{"compound": "Al2O3", "system": "Al primary knock-on atom (PKA), corundum structure, PKA coordinated by 6 O, 190-atom supercell at 0 K, recoil direction [1 -0.1 -0.9 0.02], 42° from the direction to a bonded neighbor, impact parameter 0.5 Å with the Al atom 2.8 Å ahead, single trajectory, PKA energy 88.7 eV", "method": "PBEsol on r²SCAN geometries", "remark": "not checked against measurements", "E_stored (relaxed defect configuration) [eV]": 7.32}
{"compound": "AlN", "space_group": "P63mc", "system": "Al primary knock-on atom (PKA), 192-atom wurtzite supercell at 0 K, primary knock-on atom bound to 4 N, driven away from one of them approx. 3° off that bond line, 67° from aiming at a bonded neighbour, inclined 72° to the c axis, launch line offset 1.3 Å from the Al atom 4.2 Å ahead", "method": "r²SCAN molecular dynamics", "remark": "not checked against measurements", "stored energy of the relaxed damage for a recoil energy of 29.7 eV [eV]": 11.58}
{"compound": "Si3N4", "system": "N primary knock-on atom (PKA), β-Si3N4, PKA off the threefold axes and bonded to 3 Si, 182-atom supercell, 0 K, recoil direction [-0.28 -0.4 0.68 1], 27° from the direction to a bonded neighbor, impact parameter 0.5 Å with the N atom 2.8 Å ahead", "method": "r²SCAN molecular dynamics", "remark": "not checked against measurements", "stored energy of the relaxed damage for a recoil energy of 27.1 eV [eV]": 10.11, "stored energy of the relaxed damage for a recoil energy of 29.7 eV [eV]": 10.12}
{"compound": "ordered Si0.5Ge0.5", "space_group": "F-43m", "system": "Ge primary knock-on atom (PKA), 24.8 eV PKA bonded to 4 Si, 144-atom supercell, 0 K, recoil along [0.75 0.4 1], 54° from the direction to a bonded neighbor, impact parameter 1.3 Å relative to the Ge atom 3.7 Å ahead, single trajectory", "method": "HSE06 on r²SCAN geometries", "remark": "not checked against measurements; may depend on the cell's size, as an interstitial ended nearer an image of its vacancy", "E_stored (relaxed defect configuration) [eV]": 6.90}
{"compound": "Ge", "space_group": "Fd-3m", "system": "Ge primary knock-on atom (PKA), E_PKA = 11.9 eV, single run, coordination 4 Ge, 144-atom box, 0 K, recoil angle ≈3° to [111] and 3° to a PKA-to-neighbor bond vector, impact parameter b = 0.1 Å for Ge 2.5 Å ahead", "method": "HSE06 on r²SCAN geometries", "remark": "not checked against measurements", "E_stored (relaxed defect configuration) [eV]": 6.19}